{"compound": "amorphous In-Ga-Zn-O (In:Ga:Zn = 5:1:6)", "system": "In atom (bonded to 4 O; 3.42 Å from the defect) at interstitial H (charge -1; as H on metal; nearest metals Zn at 1.9 Å, In at 2.0 Å, In at 2.2 Å, Zn at 3.2 Å and Ga at 3.3 Å)", "method": "r2SCAN meta-GGA", "remark": "not checked against measurements; a learned potential made the glass; usually not the lowest form at this charge; without the cell's charged background, about 0.2 eV higher per unit of positive charge; with the core hole its sign may differ", "ΔEB(In 1s, initial state) with respect to the pristine-film In average [eV]": -0.10, "change in the atom's initial-state In 1s binding energy on introducing the defect [eV]": -0.07}
{"compound": "SrZn₅", "space_group": "Pnma, #62", "system": "relaxed using the r2SCAN functional, b the shortest axis and a the longest", "method": "HSE06 + Boltzmann transport with a constant relaxation time", "remark": "the same calculation in r2SCAN missed its lab check on Hall coefficients for a constant mean free path; a component's sign depends on the scattering that is assumed", "low-field ordinary Hall constant at 295 K for a field applied along the a direction (positive if hole-like) [×10⁻¹⁰ m³/C]": 1.25, "ordinary Hall effect (OHE) coefficient in a weak b-axis magnetic field at 295 K (negative for electrons) [×10⁻¹⁰ m³/C]": 0.332, "295 K low-field ordinary Hall coefficient (B along c, electrons negative, holes positive) [×10⁻¹⁰ m³/C]": -0.043, "ordinary Hall coefficient R0 in the weak-field limit at 295 K, averaged over directions (negative for electron-like carriers) [×10⁻¹⁰ m³/C]": 0.513}
{"compound": "alpha-Al₂O₃", "space_group": "R3̄c, #167", "system": "hydrogen–gallium complex (Hᵢ–Ga_Al), charge +1, atom: Ga with 6 O at 1.86 to 2.28 Å, part of the defect", "method": "PBEsol ΔSCF on r2SCAN geometries", "remark": "such values missed their lab check, which had only other elements", "Ga 2p core-level shift with respect to Ga_Al in the 0 charge state [eV]": 0.68}
{"compound": "CuAl2", "space_group": "I4/mcm", "system": "Au migration by the vacancy mechanism, on Al's site, paired with a vacancy of Al", "method": "r2SCAN meta-GGA", "gold Bader net charge in the minimum-energy state [e]": -1.44, "μ(Au) in the lowest-energy state [μ_B]": 0.0, "relaxation volume in the lowest-energy state [Å3]": -2.7, "shortest Au–Al interatomic distance in the most stable configuration [Å]": 2.58, "shortest Au–Cu interatomic distance in the most stable configuration [Å]": 2.66}
{"compound": "amorphous In-Ga-Zn oxide (In:Ga:Zn = 1:2:1)", "system": "O atom (bonded to 2 In and 1 Ga; to 1 In and 2 Ga without the defect; 1.98 Å from the defect) at an O vacancy (charge +2; the missing O was bonded to 1 In and 2 Ga; nearest metals In at 1.8 Å, Ga at 1.9 Å, Ga at 2.2 Å, Ga at 3.5 Å and Zn at 3.7 Å)", "method": "LAK on r2SCAN geometries", "remark": "such values missed their lab check; a learned potential made the glass; includes a lasting rearrangement of the glass", "C_Q (e²qQ/h) of ¹⁷O [MHz]": 5.80}
{"compound": "amorphous In-Ga-Zn-O (In:Ga:Zn = 2:1:2)", "system": "O atom (neighbours Ga at 1.92 Å (which has 5 O), Ga at 2.05 Å (5 O), In at 2.40 Å (7 O), In at 2.44 Å (6 O)), melt-quench model no. 1, without defects, 1 eV smearing, energy calibration from the experimental ZnO peak position", "method": "r2SCAN with half a core hole", "remark": "such values missed their lab check; a learned potential made the glass", "leading-edge position of the O K-edge XAS at σ_abs = 0.25 Mb [eV]": 531.78, "O K-edge absorption centroid position in the 528–548 eV window [eV]": 538.58, "1st peak energy in O K-XANES (of 2 peaks) [eV]": 534.3, "absorption peak position E_peak at the O K edge (peak 2 of 2) [eV]": 538.2}
{"compound": "substrate-free Hf₀.₅Zr₀.₅O₂ film with a thickness of 6 cation layers, cut parallel to the (001) plane of the polar Pca21 crystal", "system": "polar axis c, Hf and Zr in alternate planes, with 1 × (O replaced by N on the positive face and O replaced by F on the negative face) per 26 Å² cell", "method": "r2SCAN+rVV10", "remark": "the same calculation in HSE06 missed its lab check; the k-mesh can miss a band edge", "ionisation potential from the bulk valence band maximum at the positively polarised face [eV]": 8.10, "ionization energy from the bulk VBM at the negative polar surface [eV]": 7.64}
{"compound": "glassy In₂O₃", "system": "O atom (bonded to 4 In; 3.18 Å from the defect) at interstitial H (charge -1; as H on metal; nearest metals In at 1.8 Å, In at 2.0 Å, In at 3.1 Å, In at 3.4 Å and In at 3.4 Å)", "method": "r2SCAN meta-GGA", "remark": "not checked against measurements; a learned potential made the glass; usually not the lowest form at this charge; includes a lasting rearrangement of the glass; without the cell's charged background, about 0.2 eV higher per unit of positive charge; with the core hole its sign may differ", "ΔEB(O 1s, initial state) with respect to the pristine-film O average [eV]": 0.09, "change in the atom's initial-state O 1s binding energy on introducing the defect [eV]": -0.19}
{"compound": "aqueous [Ru(C2H5O7P2)(H2O)4]", "system": "octahedral, doublet, ligand bound by 2 phosphoryl O, protonated at alcohol O and phosphoryl O; ligand, in any protonation state: 1-hydroxyethane-1,1-diphosphonate", "method": "ωB97M-V/SMD//B3LYP-D4 with no outer waters", "lowest Wiberg bond order from Ru to the ligand's phosphoryl O": 0.48, "highest Wiberg bond order from Ru to the ligand's phosphoryl O": 0.56, "minimum ruthenium–water Wiberg bond index": 0.32, "WBI_max(Ru–OH₂)": 0.35}
{"compound": "gaseous AsOF3", "system": "name: trifluorooxoarsenic", "method": "ωB97M-V//ωB97X-D3(BJ)", "F 2p contribution to the orbital occupied by the extra electron at the optimized anion geometry [%]": 31, "As 4s contribution to the orbital occupied by the extra electron at the optimized anion geometry [%]": 26, "O 2p contribution to the orbital occupied by the extra electron at the optimized anion geometry [%]": 20, "As 4p contribution to the orbital occupied by the extra electron at the optimized anion geometry [%]": 17, "excess-electron MO fraction outside the free atoms' occupied AO shells (optimized anion) [%]": 5, "r.m.s. radius of the attached electron's orbital in the geometry-optimised anion [Å]": 1.7}
{"compound": "zinc-blende GaAs", "space_group": "F-43m", "system": "Pt on Ga's site", "method": "HSE06 hybrid DFT", "remark": "spin-orbit coupling matters here, and is left out; less sure for a partly filled d or f shell; a charge may not be stable", "E(-2/-1) - E_VBM [eV]": 1.17, "E_CBM - E(-2/-1) [eV]": 0.18}
{"compound": "coherent, periodic multilayer of rock-salt-type SrO and BaO with layers parallel to (110)", "system": "3 and 1 cation planes in turn, stress-free, space group Pmmm, pseudocubic axes a ≤ b, single domain at 0 K and fixed strain", "method": "r2SCAN+rVV10 with PBEsol's Born charges and ε∞", "remark": "not checked against measurements", "k value normal to the layers between fields of ±1 MV/cm": 23.7, "dielectric polarisation induced along the layer normal by a 1 MV cm⁻¹ field [μC/cm²]": 2.01, "energy-storage density W at E = 1 MV/cm (E ⊥ layers) [J/cm³]": 1.00}
{"compound": "N_O in amorphous In-Ga-Zn-O (In:Ga:Zn = 2:1:1)", "system": "site-averaged, EF at the CBM, relative to ½N₂ and ½O₂", "method": "HSE06 (relaxed in HSE06)", "remark": "a learned potential made the glass; not checked against measurements, and a related check on crystals missed", "formation energy of the defect in the +1 charge state [eV]": 5.50, "formation energy of the defect in the 0 charge state [eV]": 4.77, "formation energy of the defect in the -1 charge state [eV]": 3.92}
{"compound": "hydrogenated amorphous silicon carbonitride (SiCN:H) with 21% H (modelled as Si46N32C26H28)", "system": "one Ne atom, at one cell's bottleneck, in a ring of 9 Si, 4 C and 5 N atoms, centred 1.45 Å from the nearest atom of the undisturbed glass, closest contact Ne to H 1.82 Å, at the transition state", "method": "r2SCAN+rVV10", "remark": "the glass is a bond-switching model", "Ne Bader charge [e]": -0.05, "displacement of the most displaced atom of the amorphous host [Å]": 0.84, "glass deformation energy E_def [eV]": 0.39}
{"compound": "pseudomorphic V overlayer on Pt(111)", "method": "DFT (PBEsol)", "remark": "the same calculation in r2SCAN+rVV10 missed its lab check on wetting; the program warned about an electronic state", "Eb(1 ML) = (E_slab + N E_atom − EML/slab)/N [eV]": 5.96}
{"compound": "Al,Y-codoped polar orthorhombic (Pca2_1) Hf₀.₅Zr₀.₅O₂ with Al on 6.25% and Y on 6.25% of the cation sites and compensating vacancies on 3.12% of the O sites", "system": "unstressed, one Hf₁₄Zr₁₄Al₂Y₂O₆₂ special quasi-random structure, single-domain, long axis labelled 1, positive 3 along the polarization relative to the fluorite parent phase", "method": "r2SCAN+rVV10", "remark": "not checked against measurements; uncertain, as one strain is very soft", "piezo coefficient d33 [pm/V]": -4.6, "piezo coefficient d31 [pm/V]": 1.4, "piezo coefficient d32 [pm/V]": -3.3, "piezo coefficient d15 [pm/V]": -5.6, "piezo coefficient d24 [pm/V]": 25.5}
{"compound": "molecular H₂ at an interstitial site in a-In-Ga-O (In:Ga atomic ratio 1:2)", "system": "averaged over sites lining the voids", "method": "DD-PBE0 + transition-state theory with r2SCAN prefactors", "remark": "a learned potential made the glass; not checked against measurements", "log10 of the lowest-barrier hop rate per second, H₂ → H on metal + hydroxyl, charge 0, 100 °C": 3.2, "log10 of the lowest-barrier hop rate per second, H₂ → H on metal + hydroxyl, charge 0, 250 °C": 5.8, "log10 of the lowest-barrier hop rate per second, H₂ → H on metal + hydroxyl, charge 0, 400 °C": 7.2}
{"compound": "a free-standing (110) film of 8 cation layers cut from monoclinic (P21/c) HfO2", "system": "with 3 H2O taken up on each face per 38 Å² cell", "method": "r2SCAN+rVV10", "remark": "not checked against measurements", "average cation Bader charge in cation layer 1 from the surface (averaged over both surfaces) [e]": 2.67, "average cation Bader charge in cation layer 2 from the surface (averaged over both surfaces) [e]": 2.66, "average cation Bader charge in cation layer 3 from the surface (averaged over both surfaces) [e]": 2.66, "average cation Bader charge in cation layer 4 from the surface (averaged over both surfaces) [e]": 2.66}
{"compound": "HfO2/SiO2 on Si(001)", "system": "O atom (bonded to 2 Si at 1.65 to 1.66 Å with an angle of 141°; 2.1 Å from the defect's centre; 0.1 Å into the Si from the Si/SiO2 interface at the channel's upper face) at a Si dangling bond (backed by two Si and one O) with added F (charge 0; 0.2 Å into the Si from the Si/SiO2 interface at the channel's upper face) in a stack", "method": "r2SCAN ΔSCF on HSE06 geometries", "remark": "atoms' shifts narrowly missed their lab check; one small model of the interface", "change in the same atom's O 1s binding energy on introducing the defect [eV]": 0.17}
{"compound": "the reaction Ta(N(CH3)2)2(NH3)* → Ta(N(CH3)2)2(NH2)* + H* on N-terminated ε-TaN(10-11)", "method": "rev-vdW-DF2", "remark": "this method missed its lab check", "Ea from the adsorbed reactant [eV]": 0.66}
{"compound": "O adatom on amorphous InGaZnO₄ with 6.9 OH/nm²", "system": "adsorbate density 0.86 nm^-2", "method": "r2SCAN+rVV10", "remark": "one small patch, and a learned potential made the glass; the surface is metastable, as it has a lower form; a bond of the surface opens", "total Bader charge summed over the adsorbate atoms, net of nuclear charge [e]": -0.65, "adsorption-induced vacuum level shift [eV]": 0.18, "magnitude of the net Hirshfeld spin moment on the adsorbate [μ_B]": 0.00}
{"compound": "bare Ru(0001)", "system": "C atom (bonded to 2 H and 2 C; one of 2 alike) of intact adsorbed BuNH2, coverage 0.99 per nm²", "method": "r2SCAN ΔSCF on r2SCAN+rVV10 geometries", "remark": "not checked against measurements", "core-level C 1s binding-energy shift (relative to C bonded to 2 H and 2 C in gaseous BuNH2, 1.52 and 1.52 Å from its heavy neighbours, after adding the adsorbate-free surface's work function) [eV]": -0.71, "initial-state part of the C 1s shift (relative to C bonded to 2 H and 2 C in gaseous BuNH2, 1.52 and 1.52 Å from its heavy neighbours, after adding the adsorbate-free surface's work function) [eV]": 1.50, "final-state (screening) part of the C 1s shift (relative to C bonded to 2 H and 2 C in gaseous BuNH2, 1.52 and 1.52 Å from its heavy neighbours, after adding the adsorbate-free surface's work function) [eV]": -2.21}
{"compound": "ionization equilibrium [Cu(C₂H₇NO)(H₂O)]⁺ ⇌ H⁺ + [Cu(C₂H₇NO)(OH)] in aqueous media", "system": "ligand, in any protonation state: ethanolamine", "method": "PBE0-D3(BJ)/SMD//B3LYP-D4 with 12 explicit outer waters", "remark": "the same calculation in ωB97M-V/SMD missed its lab check; the method's mean absolute error on like measurements is 2.2 log units", "negative base-10 logarithm of the acid dissociation constant at 25 °C": 4.7}
{"compound": "N vacancy near the interface of Si₃N₄ deposited on the polar faces of GaN", "system": "3.9 Å into the GaN from interface 1, the Ga face, (0001), of GaN against Si3N4, total charge +2, reaction: H in the N vacancy → the vacancy + H on a nearby anion", "method": "HSE06 hybrid DFT", "remark": "one path at one site in one model; the products have a lower arrangement; not checked against measurements", "ΔE_rxn [eV]": 1.16}
{"compound": "hydroxylated monoclinic ZrO2(-111), with 4.5 bridging OH per nm²", "system": "reaction O-H* + MoO2Cl2 → O-MoO2Cl* + HCl at a full inhibitor layer of acetylacetone (enol) (bound by Hacac + OH* → C5H7O2* + H2O; 3.0 per nm²), less one molecule per cell,, 1.33 nm² cell, gas at 10 Pa", "method": "transition-state theory on rev-vdW-DF2//r2SCAN+rVV10", "remark": "not checked against measurements; from a constrained structure, not a true saddle; the reference layer relaxed to a lower form; with estimated vibrations", "log10 of the reactive sticking probability at 400 °C": 0.0}
{"compound": "exit-channel complex of the gas-phase SiHCl₃ + NH₂ → SiCl₃ + NH₃ abstraction", "system": "doublet state", "method": "PBE0-D3(BJ)//ωB97X-D3(BJ)", "remark": "not checked against measurements", "enthalpy relative to the separated reactants at 298 K [kJ mol⁻¹]": -106.7}
{"compound": "diamond cubic Si", "space_group": "Fd-3m", "system": "Ru on Si's site", "method": "HSE06 hybrid DFT", "distance between Ru and its nearest neighbor Si in the 0 charge state [Å]": 2.31, "Ru off-site displacement, q = 0 [Å]": 0.05}
{"compound": "decomposition of surface-bound SiH₄ to surface-bound SiH₃ and H on Mo(110) with 10.7 coadsorbed O atoms per nm²", "system": "surface cell area 1.12 nm²", "method": "rev-vdW-DF2", "remark": "this method missed its lab check on clean surfaces' barriers; an adsorbed state may be short-lived; it may split as it lands; the layer has a lower arrangement that the search missed", "Ea from the adsorbed reactant [eV]": 0.47}
{"compound": "[Si(C₆H₅O₂)(OH)₃] species in an aqueous medium", "system": "tetrahedral, singlet, ligand bound by 1 phenolic O, protonated at phenolic O; ligand, in any protonation state: catecholate", "method": "B3LYP-D4/C-PCM with 12 explicit outer waters", "mean bond length from Si to the ligand's phenolic O [Å]": 1.647, "mean Si–O(hydroxo) distance [Å]": 1.631, "nHB donated to outer-shell waters": 3, "number of H-bonds accepted from outer-shell waters": 4}
{"compound": "Cl-covered Si(001)-2×1, with one C atom just under the site", "system": "reaction H(g) + Cl* → HCl(g) (abstraction by a radical) at a surface Si atom, 2.36 nm² cell", "method": "RPBE//r2SCAN+rVV10", "remark": "not checked against measurements", "ΔE_ads before reaction (negative if bound) [eV]": 0.07, "E_rxn (separated products vs. separated reactants) [eV]": -0.82, "pre-desorption reaction energy, from separated reactants to adsorbed products [eV]": -0.74, "energy needed to release the adsorbed product into the gas phase [eV]": -0.08}
{"compound": "near-interface indium dangling bond (backed by two phosphorus atoms and one oxygen atom) in a stack of Al₂O₃ on indium-terminated InP(001)", "system": "0.4 Å into InP from interface 1 (cation-terminated top (001) face of InP, in contact with Al₂O₃)", "method": "TASK", "remark": "one site in one model; the same calculation in HSE06 failed its lab check on Si and SiC", "Fermi level position above the InP VBM where the stable charge state changes between 0 and -1 [eV]": 1.39}
{"compound": "an N vacancy near the interface of Si4O5N2 on Si(001)", "system": "3.7 Å into the amorphous Si4O5N2 from interface 2, at a site bonded to 3 Si, Fermi level at the VBM of Si, against N2 molecules", "method": "HSE06 hybrid DFT", "remark": "one site in one model; not checked against measurements", "formation energy, charge state 0 [eV]": 5.03, "formation energy, charge state -1 [eV]": 5.86}